DFT results

| crystal | case | functional | remark | result |
|---|---|---|---|---|
| a regular Si-N bond near the interface of nitrided SiO2 on 4H-SiC(11-20) | 0.8 Å into the 4H-SiC from interface 1, total charge 0, reaction: among the atoms of Si-N + H2O, a step that breaks Si-O and O-H and forms Si-O, Si-O and N-H | HSE06 + transition-state theory with a kT/h prefactor | one path at one site in one model; a more direct path may be much lower; not checked against measurements | log10 of the zero-point-corrected forward rate per second (at 125 °C) -8.9; log10 of the zero-point-corrected forward rate per second (at 400 °C) 0.2; log10 of the zero-point-corrected reverse rate per second (at 125 °C) -2.3; log10 of the zero-point-corrected reverse rate per second (at 400 °C) 4.1 |
| a regular Si-Si bond near the interface of SiO2 on relaxed Si0.25Ge0.75(001) | 0.7 Å into the Si0.25Ge0.75 from interface 2, total charge +1, reaction: Si-H-Si → Si-Si + H on a nearby anion | r2SCAN + transition-state theory with a kT/h prefactor | one path at one site in one model; not checked against measurements | log10 of the zero-point-corrected forward rate per second (at 125 °C) -10.2; log10 of the zero-point-corrected forward rate per second (at 400 °C) -0.5 |
| oxygen vacancy (V_O) close to the interface between amorphous HfO₂ and amorphous InGaZn₄O₇ | 5.4 Å into the amorphous HfO2 from interface 1, total charge +2, reaction: H in the O vacancy + H on a nearby anion → the vacancy + H2 | HISS + transition-state theory with a kT/h prefactor | one path at one site in one model; not checked against measurements | log10 of the zero-point-corrected forward rate per second (at 125 °C) -3.3; log10 of the zero-point-corrected forward rate per second (at 400 °C) 3.5; log10 of the zero-point-corrected reverse rate per second (at 125 °C) 8.5; log10 of the zero-point-corrected reverse rate per second (at 400 °C) 10.5 |
| an N dangling bond (backed by three Al) near the interface of Al2O3 on Al0.25Ga0.75N(0001) | 1.1 Å into the Al0.25Ga0.75N from interface 2, the N face, (000-1), of Al0.25Ga0.75N against Al2O3, total charge +1, reaction: among the atoms of N-H + H on an anion, a step that breaks N-H, Al-O and O-H and forms N-H and O-H | r2SCAN + transition-state theory with a kT/h prefactor | one path at one site in one model; a more direct path may be much lower; not checked against measurements | log10 of the zero-point-corrected forward rate per second (at 125 °C) -10.6; log10 of the zero-point-corrected forward rate per second (at 400 °C) -0.8; log10 of the zero-point-corrected reverse rate per second (at 125 °C) 1.1; log10 of the zero-point-corrected reverse rate per second (at 400 °C) 6.2 |